DFT results

## cubic Mo (space group Im3̄m, no. 229), vacancy-trapped oxygen, exposed to O₂ gas at 1 bar, equilibrium vacancy population, compound formation suppressed
RPBE on rescaled r2SCAN geometries results
remark: not checked against measurements
log10 of the solubility in O atoms per host atom (100 °C): -10.6
log10 of the solubility in O atoms per host atom (400 °C): -7.6
log10 of the solubility in O atoms per host atom (800 °C): -6.1

## orthorhombic Si₂CN₄ (space group Aea2, no. 41), interstitial F atom
DD-RSH-CAM results
remark: a lower state may be missing; the carriers may be the host's own; a charge may not be stable; this method missed its lab check
highest stable charge: 1 e

## antipolar orthorhombic Pbca ZrO₂ with a cerium cation fraction of 6.25%, epitaxial constraint: polar phase (001), biaxial strain +1%, orientation of lowest energy for this phase, 1 SQS, Zr₃₀Ce₂O₆₄
HSE06 on r2SCAN+rVV10 geometries results
remark: not checked against measurements
highest filled level relative to the polar Pca21 film's (aligned at the anions): -0.12 eV
lowest empty level relative to the polar Pca21 film's (aligned at the anions): 0.05 eV

## the gas-phase dissociative ionization e⁻ + B(SiCl3)Cl2 → B(SiCl3)Cl + Cl⁺ + 2 e⁻
B2GP-PLYP-D3(BJ)//ωB97X-D3(BJ) results
remark: not checked against measurements
thermochemical threshold energy at 0 K: 17.91 eV

## Heusler Zn₂AuCu (space group Fm3̄m, no. 225), r2SCAN lattice parameters and atomic positions
r2SCAN + Boltzmann transport with a constant mean free path results
remark: not checked against measurements; the lattice has imaginary phonons at 295 K in one or more functionals
transverse orbital magnetoresistance Δρ/ρ (averaged over three axes, with field times mean free path at 100 T nm): 0.50 %
transverse orbital magnetoresistance Δρ/ρ (averaged over three axes, with field times mean free path at 1000 T nm): 18 %
longitudinal orbital magnetoresistance Δρ/ρ (averaged over three axes, with field times mean free path at 100 T nm): 0.22 %
longitudinal orbital magnetoresistance Δρ/ρ (averaged over three axes, with field times mean free path at 1000 T nm): 8.6 %

## bare TiN(100), reaction Ru(PhEt)(Et-chd) → Ru(PhEt)* + Et-chd* (Ru(PhEt)(Et-chd) = (1-ethyl-1,4-cyclohexadiene)(ethylbenzene)ruthenium) at a full inhibitor layer of pyridine (bound by pyridine → C5H4N* + ½ H2; 4.5 per nm²), 1.78 nm² cell
rev-vdW-DF2//r2SCAN+rVV10 results
remark: not checked against measurements; a structure isn't fully relaxed; a surface atom is drawn up, over an unknown barrier; from a constrained structure, not a true saddle
transition-state energy (relative to the separated reactants): 6.62 eV
shift of the transition-state energy by the inhibitor (inhibited less uninhibited surface, each at its best site): 6.23 eV

## gas-phase reaction OCHNCO → NHCO + CO
PBE0-D3(BJ) results
remark: the same calculation in ωB97M-V missed its lab check on main-group barriers
activation enthalpy at 298 K (one step): 235.3 kJ/mol
activation entropy at 298 K and 1 bar (one step): 20 J/(mol K)

## amorphous multicomponent oxide with In, Ga and Zn cations in a mole ratio of 1:2:1, O atom (of those within 4 Å) whose 1s level changes most at an O vacancy (charge +2)
r2SCAN with half a core hole results
remark: such values missed their lab check; a learned potential made the glass; some sites include a lasting rearrangement of the glass
centroid of the O K-edge absorption (over 528 to 548 eV, with 1 eV broadening, calibrated to ZnO's measured peak, highest of 16 sites): 539.34 eV
scatter (1σ) of the centroid of the O K-edge absorption (over 16 sites): 0.30 eV
shift of the onset of the O K-edge absorption (relative to the same atom without the defect, mean over 16 sites): -0.12 eV
shift of the onset of the O K-edge absorption (relative to the same atom without the defect, lowest of 16 sites): -1.22 eV
shift of the onset of the O K-edge absorption (relative to the same atom without the defect, highest of 16 sites): 0.65 eV
scatter (1σ) of the shift of the onset of the O K-edge absorption (over 16 sites): 0.47 eV

## wurtzite AlN (space group P6₃mc, no. 186), Zr on the Al site
G0W0@r2SCAN + r2SCAN relaxation energies results
remark: less sure for a partly filled d or f shell; the host's gap may be too narrow; not converged with the cell's size; not checked against measurements
transition level above valence band (+1/0): 5.02 eV

## gas-phase silylation CoCp(CO)2 + SiH4 → Co(SiH3)(CO)2 + CpH
PBE0-D3(BJ)//ωB97X-D3(BJ) results
remark: not checked against measurements; the saddle lies below the separated products
activation enthalpy at 298 K (from separated reactants, triplet path): 143.8 kJ/mol

## V_O–2F complex near the interface of m-HfO₂(001) on a-SiO₂, m-HfO₂ side of interface 1, defect-interface separation 0.2 Å
r²SCAN results
remark: one site in one model; includes a wider rearrangement of the stack; the same calculation in HSE06 missed its lab check
transition level above valence band of monoclinic HfO2 (0/-2): 4.50 eV

## In-doped anatase TiO₂ with 2 In substituting for Ti and 1 oxygen vacancy per 24 formula units, lowest arrangement found, stress-free, space group Pmm2, the ideal anatase cell's axes a ≤ b, single domain at 0 K and fixed strain
GGA-PBEsol results
remark: the same calculation in r2SCAN+rVV10 missed its lab check; the cell is polar, so this may be a frozen ferroelectric's response
permittivity between fields of ±1 MV/cm (along a): 71.3
polarization induced by 1 MV/cm (along a): 6.22 μC/cm²
energy density stored at 1 MV/cm (along a): 2.79 J/cm³

## P substituting for Si at the coincidence interface of tetragonal MoSi₂(110) with Ti-terminated TiN(111), most open Si site, solute density 1/0.71 nm⁻², coincidence cell 4:9, twist 0.1°, ε(TiN) = 0.9%, 0.6%
r²SCAN results
remark: not checked against measurements; an idealized interface, with no sites tried inside the TiN
segregation energy from a substitutional site in bulk MoSi2 (negative if bound): -0.21 eV

## pair of neutral Ne and Bi atoms in vacuum, lowest-lying state found, measured from the free-atom dissociation limit
scalar-relativistic Hartree-Fock results
remark: not checked against measurements
interaction energy (0.6 Å apart): 727.2 eV
interaction energy (0.7 Å apart): 433.6 eV
interaction energy (0.8 Å apart): 272.3 eV

## orthorhombic TiAl₂ (space group Cmmm, no. 65), Al vacancy, with lattice parameters ordered a < b
RPBE + transition-state theory with r2SCAN vibrations results
remark: the same calculation in r2SCAN missed its lab check on diffusion in compounds
log10 of the defect's own diffusion coefficient in cm²/s at 300 °C (along b): -14.1

## fluorinated monoclinic HfO₂(1̄11) at a coverage of 18.3 F nm⁻², one impact of a neutral 15 eV Ar atom, incident along the normal, aimed at a point 0.1 Å from the highest atom, which is F, on a line that passes 0.08 Å from F 1.8 Å above the top and 0.69 Å from Hf at the top, slab at 0 K
r2SCAN molecular dynamics results
remark: not checked against measurements; one trajectory, not a mean
exit angle of the reflected Ar (from the normal): 27 degrees
scattering angle of the reflected Ar (from its incident direction): 153 degrees

## otherwise clean Si(001)-2×1, with one Ge atom just under the site, reaction SiH2Cl* → SiH2* + Cl* (decomposition of an adsorbed fragment; the group's Cl moves to a surface Si atom that is three or more bonds from its site, and its Si atom bonds to a surface Si atom that is two bonds from its site) at the two atoms of one dimer (Si-SiH2Cl and Si-Cl), 2.36 nm² cell
rev-vdW-DF2//r2SCAN+rVV10 results
remark: not checked against measurements; a state with two lone dangling bonds may have a lower, spin-polarized form
reaction energy: -0.42 eV

## substrate-free ZrO₂ film with a thickness of 6 cation layers, cut parallel to the (100) plane of the polar Pca21 crystal, polar axis c, 1×2 cell, bare, doped with 1 Al for Zr and 1 interstitial H per 51 Å² cell, dopants in the outermost cation layer
r2SCAN+rVV10 results
remark: not checked against measurements; the doped film is only metastable; the k-mesh can miss a band edge
ionisation energy (face near the dopants): 7.58 eV
ionisation energy (far face): 7.58 eV
electron affinity (face near the dopants): 3.57 eV
electron affinity (far face): 3.57 eV
computed band gap (counting any surface states): 4.01 eV

## bcc Mo(110) / P63/mmc Al3Ir(11-20) junction, stack given from the bottom up, 9/1 in-plane cell matching, maximum strain 2.8%, parallel close-packed rows
r²SCAN results
remark: this method missed its lab check; an idealized interface
work of adhesion (between the lower Mo and the upper Al3Ir): 4.13 J/m²

## gaseous RuMe(CO), name: carbonyl(methyl)ruthenium
CCSD(T)//ωB97X-D3(BJ) results
remark: not checked against measurements
vertical ionization energy: 7.66 eV
adiabatic ionization energy: 7.55 eV
vertical electron affinity: 1.18 eV

## wurtzite Ga0.75Sc0.25N with Gd on 8.33% of the cation sites, stress-free, one quasi-random Ga32Sc12Gd4N48 cell
r2SCAN+rVV10 results
remark: not checked against measurements
electromechanical coupling kt²: 11.0 %

## decomposition of adsorbed SiH₃N(C(CH₃)(NCH(CH₃)₂))(CH(CH₃)₂) to adsorbed SiH₂N(C(CH₃)(NCH(CH₃)₂))(CH(CH₃)₂) and an adsorbed hydrogen atom on the silicon-terminated (111) surface of NiSi₂
harmonic transition-state theory on r2SCAN+rVV10//rev-vdW-DF2 results
remark: the same calculation in rev-vdW-DF2 missed its lab check on barriers
log10 of the forward rate constant in s⁻¹ (200 °C): 4.1
log10 of the forward rate constant in s⁻¹ (300 °C): 5.2
log10 of the forward rate constant in s⁻¹ (400 °C): 6.0
log10 of the backward rate constant in s⁻¹ (300 °C, per site at unit coverages): -5.6
log10 of the reaction probability per collision from the gas (300 °C): -7.5

## pristine NiAl (110) facet, C atom (bonded to 3 H and Si; one of 3 alike) of intact adsorbed SiHMe3, surface coverage 1.08 nm⁻²
r2SCAN ΔSCF on r2SCAN+rVV10 geometries results
remark: its lab check passed, but had no case like this; the hole is probably overscreened in this small cell
core-level C 1s binding energy (from the Fermi level, calibrated to one measured line): 284.44 eV

## fragmentation of adsorbed Mo(OH)Cl₄ into MoCl₄ and OH adspecies on Si-terminated Mo₃Si(110)
optB88-vdW//rev-vdW-DF2 results
remark: this method puts whole depositions too far uphill
reaction energy (each species adsorbed separately): -0.19 eV

## ScAuSi (space group P-6m2), r2SCAN structure
GGA-PBEsol results
ballistic conductance per area (across the (0001) plane): 0.0851 ×10¹⁵ S/m²
ballistic conductance per area (across the (10-10) plane): 0.0912 ×10¹⁵ S/m²
ballistic conductance per area (across the (11-20) plane): 0.0917 ×10¹⁵ S/m²
ballistic conductance per area (across the (10-11) plane): 0.0941 ×10¹⁵ S/m²

## gas-phase dissociative electron attachment e⁻ + GaMeBr → GaMe + Br⁻
r2SCAN-D4//ωB97X-D3(BJ) results
remark: not checked against measurements
thermochemical threshold energy at 0 K: -0.68 eV

## pair of neutral Ge and Ru atoms in vacuum, lowest electronic state found, unrestricted calculation
scalar-relativistic r2SCAN results
net number of unpaired spins (1.4 Å apart): 0.00
net number of unpaired spins (1.5 Å apart): 2
net number of unpaired spins (1.6 Å apart): 2
net number of unpaired spins (1.8 Å apart): 2
net number of unpaired spins (2 Å apart): 2

## (100) surface of HfF₄, ligand transfer F* + SOCl2 → Cl* + SOFCl, which hands Cl to a top Hf atom (originally bonded to 6 F), 1.52 nm² surface cell
transition-state theory on HSE06-D3(BJ)//r2SCAN+rVV10 results
remark: r2SCAN+rVV10 missed its lab check on barriers; a higher saddle may lie on the way; a lower path may exist; the products lie above the transition state
log10 of the rate of crossing the barrier in s⁻¹ (from the gas at 1 Torr, per free site, 150 °C): -3.0
log10 of the rate of crossing the barrier in s⁻¹ (from the gas at 1 Torr, per free site, 250 °C): -2.3
log10 of the rate of crossing the barrier in s⁻¹ (from the gas at 1 Torr, per free site, 350 °C): -1.9
log10 of the rate constant of crossing the barrier in s⁻¹ (from the adsorbed state, 150 °C): -2.7
log10 of the rate constant of crossing the barrier in s⁻¹ (from the adsorbed state, 250 °C): 0.3
log10 of the rate constant of crossing the barrier in s⁻¹ (from the adsorbed state, 350 °C): 2.4

## single Ru adatom on a pseudomorphic two-layer Pd film on Ru(0001)
transition-state theory on r2SCAN+rVV10 results
remark: not checked against measurements; the added element's arrangement is assumed
rate per path of hopping in the easiest direction (25 °C): 8.1e+10 s⁻¹

## amorphous gallium zinc oxide with an atomic Ga:Zn ratio of 5:1, O atom (neighbours Ga at 1.86 Å (which has 4 O), Ga at 1.93 Å (4 O), Zn at 2.11 Å (4 O); 2.71 Å from the defect) at an O vacancy (charge +1; the missing O was bonded to 3 Ga; nearest metals Ga at 1.9 Å, Ga at 2.1 Å, Ga at 2.2 Å, Zn at 2.9 Å and Ga at 3.0 Å)
HSE06 on r2SCAN geometries results
remark: a learned potential made the glass; it may ionize in a larger cell; this form is never the stable one in HSE06
net s spin on the atom (in its PAW sphere): 0.016 electrons
net p spin on the atom (in its PAW sphere): 0.043 electrons

## gas-phase dissociation LaCl2(OMe) → LaCl(OMe) + Cl
CCSD(T)//ωB97X-D3(BJ) results
remark: not checked against measurements
bond dissociation energy at 0 K: 5.27 eV

## gas-phase cleavage of TaCl(OH)⁺ into TaCl and OH with charge retention on OH
ωB97M-V//ωB97X-D3(BJ) results
remark: not checked against measurements; includes a large, rough spin-orbit shift; a ground state's spin is unsure
dissociation energy at 0 K: 11.19 eV